HSE06 + transition-state theory with r²SCAN prefactors run on H_i defect in amorphous Ga-Sn-Zn oxide, cation ratio Ga:Sn:Zn = 1:2:4, mean over sites (remark: a learned potential made the glass; not checked against measurements) finished: order of magnitude (log10) of the per-second rate of the lowest-barrier H hop among the metals at 100 °C, charge state -1 = 2.6, order of magnitude (log10) of the per-second rate of the lowest-barrier H hop among the metals at 250 °C, charge state -1 = 5.8, order of magnitude (log10) of the per-second rate of the lowest-barrier H hop among the metals at 400 °C, charge state -1 = 7.5
HSE06 (relaxed in HSE06) + transition-state theory with r²SCAN prefactors run on O_i defect in amorphous In-Ga-Zn oxide, cation ratio In:Ga:Zn = 2:1:1, mean over sites (remark: a learned potential made the glass; not checked against measurements; it may sooner change its charge at most sites; a lower hop is often missed) finished: log10 Γ for the lowest-barrier hop of the O–O bond onto a different pair of O, Γ in s⁻¹, q = 0, 100 °C = -5.9, log10 Γ for the lowest-barrier hop of the O–O bond onto a different pair of O, Γ in s⁻¹, q = 0, 250 °C = -0.4, log10 Γ for the lowest-barrier hop of the O–O bond onto a different pair of O, Γ in s⁻¹, q = 0, 400 °C = 2.6
HSE06 + transition-state theory with r²SCAN prefactors run on single H trapped at an O vacancy in amorphous Ga–Zn–O with an Ga:Zn cation ratio of 2:1, mean over sites (remark: a learned potential made the glass; not checked against measurements) finished: order of magnitude (log10) of the per-second rate of the lowest-barrier H hop among the metals at 100 °C, charge state +1 = -12.1, order of magnitude (log10) of the per-second rate of the lowest-barrier H hop among the metals at 400 °C, charge state +1 = -0.8
DD-PBE0 + transition-state theory with r²SCAN prefactors run on oxygen vacancy in amorphous In–Al–Zn–O (In:Al:Zn = 3:1:2), mean over sites (remark: a learned potential made the glass; not checked against measurements; leaves out hops that are too fast for the theory, which lowers the mean) finished: log10 vacancy hopping rate [s⁻¹], lowest-Ea jump, charge +2, 400 °C = 8.0
r²SCAN + transition-state theory run on oxygen vacancy (V_O) in amorphous gallium zinc oxide with Ga:Zn = 1:2, mean over sites (remark: a learned potential made the glass; not checked against measurements) finished: log10 vacancy hopping rate [s⁻¹], lowest-Ea jump, charge +2, 100 °C = 2.9, log10 vacancy hopping rate [s⁻¹], lowest-Ea jump, charge +2, 250 °C = 5.8, log10 vacancy hopping rate [s⁻¹], lowest-Ea jump, charge +2, 400 °C = 7.4
HISS + transition-state theory with r²SCAN prefactors run on hydrogen interstitial defect in a-Sn-Zn-O, Sn/Zn = 1/1, mean over sites (remark: a learned potential made the glass; not checked against measurements; only 5 of 18 sites gave a value; in r2SCAN it would probably ionise first at most sites; a larger cell would probably lower r2SCAN's barrier at some sites) finished: log10(k/s⁻¹) for the lowest-barrier M–H → hydroxyl conversion at 100 °C, q = -1 = 1.5, log10(k/s⁻¹) for the lowest-barrier M–H → hydroxyl conversion at 250 °C, q = -1 = 4.9, log10(k/s⁻¹) for the lowest-barrier M–H → hydroxyl conversion at 400 °C, q = -1 = 6.8
HISS + transition-state theory with r²SCAN prefactors run on H_i defect in amorphous In-Si-Zn oxide, cation ratio In:Si:Zn = 3:1:2, mean over sites (remark: a learned potential made the glass; not checked against measurements; in r2SCAN it would probably ionise first at some sites) finished: order of magnitude (log10) of the per-second rate of the lowest-barrier H hop among the metals at 100 °C, charge state -1 = 0.9, order of magnitude (log10) of the per-second rate of the lowest-barrier H hop among the metals at 250 °C, charge state -1 = 4.4, order of magnitude (log10) of the per-second rate of the lowest-barrier H hop among the metals at 400 °C, charge state -1 = 6.3
DD-PBE0 + transition-state theory with r²SCAN prefactors run on O vacancy holding two H in amorphous Ga-Zn oxide (Ga:Zn = 5:1), mean over sites (remark: a learned potential made the glass; not checked against measurements) finished: log10 of the lowest-barrier hop rate per second, two H on metals → H2, charge 0, 100 °C = -6.1, log10 of the lowest-barrier hop rate per second, two H on metals → H2, charge 0, 250 °C = -0.6, log10 of the lowest-barrier hop rate per second, two H on metals → H2, charge 0, 400 °C = 2.5
HSE06 + transition-state theory with r²SCAN prefactors run on oxygen interstitial defect in a-In-Zn-O, In/Zn = 1/5, mean over sites (remark: a learned potential made the glass; not checked against measurements; it may sooner change its charge at most sites; a lower hop is often missed) finished: log10 of the lowest-barrier jump rate of the surplus oxide ion, s⁻¹, charge state -2, T = 100 °C = -2.6, log10 of the lowest-barrier jump rate of the surplus oxide ion, s⁻¹, charge state -2, T = 250 °C = 1.9, log10 of the lowest-barrier jump rate of the surplus oxide ion, s⁻¹, charge state -2, T = 400 °C = 4.4
DD-PBE0 + transition-state theory with r²SCAN prefactors run on an O vacancy holding two H in amorphous In-Ga oxide (In:Ga = 1:5), mean over sites (remark: a learned potential made the glass; not checked against measurements) finished: log10 hop frequency per second over the lowest barrier taking two H bonded to metals to one H bonded to a metal plus a hydroxyl, charge 0, 100 °C = -1.7, log10 hop frequency per second over the lowest barrier taking two H bonded to metals to one H bonded to a metal plus a hydroxyl, charge 0, 250 °C = 2.5, log10 hop frequency per second over the lowest barrier taking two H bonded to metals to one H bonded to a metal plus a hydroxyl, charge 0, 400 °C = 4.9
HSE06 (relaxed in HSE06) + transition-state theory with r²SCAN prefactors run on Cl dopant at the O site of amorphous In-Zn-O with cation ratio In:Zn = 1:1, mean over sites (remark: a learned potential made the glass; not checked against measurements; a lower hop is often missed; one hop doesn't show how mobile it is) finished: log10 Γ for the lowest-barrier hop of Cl to another site, Γ in s⁻¹, q = +1, 100 °C = -15.2, log10 Γ for the lowest-barrier hop of Cl to another site, Γ in s⁻¹, q = +1, 250 °C = -7.1, log10 Γ for the lowest-barrier hop of Cl to another site, Γ in s⁻¹, q = +1, 400 °C = -2.6
HSE06 (relaxed in HSE06) + transition-state theory with r²SCAN prefactors run on intact H2 molecule in the interstitial space of amorphous In–Ga–Zn oxide (In/Ga/Zn = 3/2/1), mean over sites beside voids (remark: a learned potential made the glass; not checked against measurements) finished: common logarithm of the H2 jump rate over the lowest barrier, per second, 100 °C, charge state 0 = -0.6, common logarithm of the H2 jump rate over the lowest barrier, per second, 250 °C, charge state 0 = 3.2, common logarithm of the H2 jump rate over the lowest barrier, per second, 400 °C, charge state 0 = 5.2
HSE06 (relaxed in HSE06) + transition-state theory with r²SCAN prefactors run on O2 as a molecular interstitial in an amorphous Ga2O3 matrix, mean over sites beside voids (remark: a learned potential made the glass; not checked against measurements; only 4 of 8 sites gave a value; it may sooner change its charge at most sites; a lower hop is often missed; one hop doesn't show how mobile it is) finished: common logarithm of the O2 jump rate over the lowest barrier, per second, 100 °C, charge state 0 = -25.7, common logarithm of the O2 jump rate over the lowest barrier, per second, 250 °C, charge state 0 = -14.9, common logarithm of the O2 jump rate over the lowest barrier, per second, 400 °C, charge state 0 = -8.9
HSE06 (relaxed in HSE06) + transition-state theory with r²SCAN prefactors run on interstitial O in amorphous In-Ga-Zn oxide (In:Ga:Zn = 3:1:1), mean over sites (remark: a learned potential made the glass; not checked against measurements; it may sooner change its charge at most sites; a lower hop is often missed) finished: log10 of the lowest-barrier jump rate of the surplus oxide ion, s⁻¹, charge state -2, T = 100 °C = 0.8, log10 of the lowest-barrier jump rate of the surplus oxide ion, s⁻¹, charge state -2, T = 250 °C = 4.3, log10 of the lowest-barrier jump rate of the surplus oxide ion, s⁻¹, charge state -2, T = 400 °C = 6.2
r²SCAN + transition-state theory run on F_i defect in amorphous In-Ga-Zn oxide, cation ratio In:Ga:Zn = 1:2:1, mean over sites (remark: a learned potential made the glass; not checked against measurements; a lower hop is often missed; one hop doesn't show how mobile it is) finished: log10 Γ for the lowest-barrier hop of F to another site, Γ in s⁻¹, q = -1, 100 °C = 0.3, log10 Γ for the lowest-barrier hop of F to another site, Γ in s⁻¹, q = -1, 250 °C = 3.9, log10 Γ for the lowest-barrier hop of F to another site, Γ in s⁻¹, q = -1, 400 °C = 5.9
HSE06 (relaxed in HSE06) + transition-state theory with r²SCAN prefactors run on N2 as a molecular interstitial in an amorphous InGaZnO4 matrix, mean over sites beside voids (remark: a learned potential made the glass; not checked against measurements; a lower hop is often missed; one hop doesn't show how mobile it is) finished: common logarithm of the N2 jump rate over the lowest barrier, per second, 100 °C, charge state 0 = -10.4, common logarithm of the N2 jump rate over the lowest barrier, per second, 250 °C, charge state 0 = -4.0, common logarithm of the N2 jump rate over the lowest barrier, per second, 400 °C, charge state 0 = -0.4
HSE06 + transition-state theory with r²SCAN prefactors run on F dopant at the O site of amorphous In-Zn-O with cation ratio In:Zn = 1:2, mean over sites (remark: a learned potential made the glass; not checked against measurements; a lower hop is often missed; one hop doesn't show how mobile it is) finished: log10 Γ for the lowest-barrier hop of F to another site, Γ in s⁻¹, q = +1, 100 °C = -2.9, log10 Γ for the lowest-barrier hop of F to another site, Γ in s⁻¹, q = +1, 250 °C = 1.7, log10 Γ for the lowest-barrier hop of F to another site, Γ in s⁻¹, q = +1, 400 °C = 4.2
HSE06 + transition-state theory with r²SCAN prefactors run on interstitial Cl in amorphous In-Ga-Zn oxide (In:Ga:Zn = 2:2:1), mean over sites (remark: a learned potential made the glass; not checked against measurements; a lower hop is often missed; one hop doesn't show how mobile it is) finished: log10 Γ for the lowest-barrier hop of Cl to another site, Γ in s⁻¹, q = -1, 100 °C = -6.6, log10 Γ for the lowest-barrier hop of Cl to another site, Γ in s⁻¹, q = -1, 250 °C = -1.1, log10 Γ for the lowest-barrier hop of Cl to another site, Γ in s⁻¹, q = -1, 400 °C = 1.9
HSE06 + transition-state theory with r²SCAN prefactors run on H interstitial in amorphous SnO2, mean over sites (remark: a learned potential made the glass; not checked against measurements) finished: log10 of the proton hop rate (s⁻¹) to another O, lowest-barrier hop, charge state +1, 100 °C = 5.4, log10 of the proton hop rate (s⁻¹) to another O, lowest-barrier hop, charge state +1, 250 °C = 7.5, log10 of the proton hop rate (s⁻¹) to another O, lowest-barrier hop, charge state +1, 400 °C = 8.7
HSE06 + transition-state theory with r²SCAN prefactors run on an O vacancy in amorphous In-Y oxide (In:Y = 5:1), mean over sites (remark: a learned potential made the glass; not checked against measurements) finished: log10 vacancy hopping rate [s⁻¹], lowest-Ea jump, charge +2, 100 °C = 4.0, log10 vacancy hopping rate [s⁻¹], lowest-Ea jump, charge +2, 250 °C = 6.6, log10 vacancy hopping rate [s⁻¹], lowest-Ea jump, charge +2, 400 °C = 8.0
HSE06 (relaxed in HSE06) + transition-state theory with r²SCAN prefactors run on oxygen vacancy (V_O) in amorphous indium gallium oxide with In:Ga = 2:1, mean over sites (remark: a learned potential made the glass; not checked against measurements; leaves out hops that are too fast for the theory, which lowers the mean) finished: log10 vacancy hopping rate [s⁻¹], lowest-Ea jump, charge +2, 100 °C = 5.1
HISS + transition-state theory with r²SCAN prefactors run on H_i defect in amorphous Al-Sn-Zn oxide, cation ratio Al:Sn:Zn = 1:2:4, mean over sites (remark: a learned potential made the glass; not checked against measurements; in r2SCAN it would probably ionise first at some sites; leaves out hops that are too fast for the theory, which lowers the mean) finished: order of magnitude (log10) of the per-second rate of the lowest-barrier H hop among the metals at 100 °C, charge state -1 = 1.4, order of magnitude (log10) of the per-second rate of the lowest-barrier H hop among the metals at 250 °C, charge state -1 = 4.8, order of magnitude (log10) of the per-second rate of the lowest-barrier H hop among the metals at 400 °C, charge state -1 = 6.6
HSE06 + transition-state theory with r²SCAN prefactors run on oxygen vacancy in amorphous In–Sn–Zn–O (In:Sn:Zn = 4:1:1), mean over sites (remark: a learned potential made the glass; not checked against measurements; leaves out hops that are too fast for the theory, which lowers the mean) finished: log10 vacancy hopping rate [s⁻¹], lowest-Ea jump, charge +2, 100 °C = 3.7, log10 vacancy hopping rate [s⁻¹], lowest-Ea jump, charge +2, 250 °C = 6.4, log10 vacancy hopping rate [s⁻¹], lowest-Ea jump, charge +2, 400 °C = 7.9
HSE06 + transition-state theory with r²SCAN prefactors run on interstitial H in amorphous In-Si oxide (In:Si = 5:1), mean over sites (remark: a learned potential made the glass; not checked against measurements; in r2SCAN it would probably ionise first at some sites) finished: order of magnitude (log10) of the per-second rate of the lowest-barrier H hop among the metals at 100 °C, charge state -1 = 2.6, order of magnitude (log10) of the per-second rate of the lowest-barrier H hop among the metals at 250 °C, charge state -1 = 5.5, order of magnitude (log10) of the per-second rate of the lowest-barrier H hop among the metals at 400 °C, charge state -1 = 7.2